We ran r2SCAN+rVV10 on MoSeTe (space group R3m) (+6.75% shear strain between [1-100] and [11-20]) and found that its theoretical band gap is 0.80 eV.